Q: What does PBEsol give for Ti2NbSn in Cmcm?
A: The elastic Debye temperature is 368.4 K.